First-principles data

Task: estimate the LAK on r²SCAN geometries result for an O atom (neighbours Ga at 1.85 Å (which has 4 O), Zn at 2.04 Å (5 O), In at 2.10 Å (6 O); 3.09 Å from the defect) at an O vacancy holding one H (charge -1; as H on metal; the missing O was bonded to 2 In, 1 Ga and 1 Zn; nearest metals Zn at 1.6 Å, In at 2.0 Å, In at 2.7 Å, Ga at 3.3 Å and Zn at 3.4 Å) in low-density non-crystalline InGaZnO₄ (mass density 5.53 g/cm³) (remark: such values missed their lab check; a learned potential made the glass; metals trap two of the electrons, and in HSE06 such forms are almost never as stable as charge +1; includes a lasting rearrangement of the glass).
Answer: NQCC C_Q for ¹⁷O 3.71 MHz and ηQ 0.53